We ran MS-B86bl on Pt substituting for Pd in VPd2Ag (P4/mmm) (1 in 16) and found that its DOS within ~0.4 eV of E$_{F}$ is 0.834 states/eV per atom.
We ran optB88-vdW on Zr$_{6}$RhAs$_{2}$ (zirconium rhodium arsenide) (P31m) and found that its DOS within ~0.4 eV of E$_{F}$ is 0.854 states/eV per atom.
When Sb substituting for P in Ti4CP2N (P-3m1) (1 in 8) is calculated with LDA, the DOS within ~0.4 eV of E$_{F}$ is 0.458 states/eV per atom.
We ran PBEsol on the neutral Au vacancy (VAu) (5-fold site) in Ba-Au-In-Ga compound Ba$_{2}$Au$_{3}$InGa$_{4}$ (P$\bar{4}$m2) (30 atoms/cell) and found that its DOS within ~0.4 eV of E$_{F}$ is 0.511 states/eV per atom.
When the neutral Rh vacancy (VRh) in Hf-Rh-Pd-Sn compound HfRhPdSn (F$\bar{4}$3m) (32 atoms/cell) is calculated with r2SCAN, the DOS within ~0.4 eV of E$_{F}$ is 0.533 states/eV per atom.
When HfGaS (hafnium gallium sulfide) (P4/nmm) is calculated with r²SCAN+D3(BJ)-ATM, the DOS within ~0.4 eV of E$_{F}$ is 0.329 states/eV per atom.
When the Sr-Ni-Sn compound SrNiSn$_{3}$ (I4mm) is calculated with r2SCAN, the DOS within ~0.4 eV of E$_{F}$ is 0.336 states/eV per atom.
We ran LDA on CuCoNiS4 (Imma) and found that its DOS within ~0.4 eV of E$_{F}$ is 0.493 states/eV per atom.
We ran PBEsol on a neutral Ga vacancy in ZrAuGa (P3m1) (54-atom cell) and found that its DOS within ~0.4 eV of E$_{F}$ is 0.457 states/eV per atom.
We ran optB88-vdW on TiNb2Ga4 (I4/mmm) and found that its DOS within ~0.4 eV of E$_{F}$ is 0.434 states/eV per atom.
We ran r²SCAN+SOC on a neutral Ar interstitial (Ar$_\text{i}$) in Mg$_{15}$Sb (magnesium antimonide) (P$\bar{6}$m2) (48 atoms/cell) and found that its DOS within ~0.4 eV of E$_{F}$ is 0.370 states/eV per atom.
We ran r2SCAN on a Br substitutional on S (BrS) in Y$_{4}$PSe$_{2}$S (P2/m) (sublattice concentration 1/4) and found that its DOS within ~0.4 eV of E$_{F}$ is 0.382 states/eV per atom.
When the Ti-Ta-Ni compound TiTa$_{5}$Ni$_{2}$ (P$\bar{4}$m2) is calculated with HSE12s, the DOS within ~0.4 eV of E$_{F}$ is 0.530 states/eV per atom.
We ran PBEsol on a Hg substitutional on Ga (HgGa) in La-Y-Ga compound LaYGa$_{2}$ (P4/mmm) (sublattice concentration 1/16) and found that its DOS within ~0.4 eV of E$_{F}$ is 0.609 states/eV per atom.
When a C substitutional on N (CN) in La$_{9}$In$_{3}$N$_{2}$ (lanthanum indium nitride) (P$\bar{3}$m1) (sublattice concentration 1/4) is calculated with r2SCAN, the DOS within ~0.4 eV of E$_{F}$ is 0.794 states/eV per atom.
We ran HSE06 on a Bi substitutional on Ti (BiTi) (site 2 of 2) in Ti$_{3}$NTe (Cmcm) (sublattice concentration 1/18) and found that its DOS within ~0.4 eV of E$_{F}$ is 0.421 states/eV per atom.
We ran BEEF-vdW on a neutral Nb vacancy in Nb2VW (P4/mmm) (32-atom cell) (remark: not the ground state; doubtful) and found that its DOS within ~0.4 eV of E$_{F}$ is 1.251 states/eV per atom.
When a neutral La antisite on the In site (LaIn) in La$_{2}$InSi$_{2}$ (lanthanum indium silicide) (P4/mbm) (30 atoms/cell) is calculated with PBEsol, the DOS within ~0.4 eV of E$_{F}$ is 0.513 states/eV per atom.
When the neutral Mg vacancy (VMg) in Sr$_{2}$MgAu$_{4}$Si$_{3}$ (strontium magnesium gold silicide) (P$\bar{4}$m2) (40 atoms/cell) is calculated with HSE06, the DOS within ~0.4 eV of E$_{F}$ is 0.300 states/eV per atom.
When the Ca-Au-Al compound CaAu$_{8}$Al$_{4}$ (C2/m) is calculated with HSE06, the DOS within ~0.4 eV of E$_{F}$ is 0.263 states/eV per atom.
When a Cl substitutional on O (ClO) (next to 1 Ir and 1 W) in NbWIrO$_{9}$ (niobium tungsten iridium oxide) (P3) (sublattice concentration 1/27) is calculated with SCAN+rVV10, the DOS within ~0.4 eV of E$_{F}$ is 0.319 states/eV per atom.
We ran LDA on a neutral O interstitial (O$_\text{i}$) in Mg-In compound Mg$_{8}$In (I4/mmm) (27 atoms/cell) and found that its DOS within ~0.4 eV of E$_{F}$ is 0.413 states/eV per atom.
When the neutral Ni vacancy (VNi) (site 1 of 3) in Ti-Ni compound TiNi$_{7}$ (P$\bar{6}$m2) (24 atoms/cell) is calculated with BEEF-vdW, the DOS within ~0.4 eV of E$_{F}$ is 1.296 states/eV per atom, the spin polarization around the Fermi energy is -27.91 %, the net μ$_{spin}$ per cell is 4.301 μ_B and the maximum local spin moment is 0.387 μ_B.
When a Ta substitutional on Au (TaAu) (next to 10 Au and 2 Sn) in ζ′-Au$_{5}$Sn (sublattice concentration 1/20) is calculated with HSE06, the DOS within ~0.4 eV of E$_{F}$ is 0.280 states/eV per atom.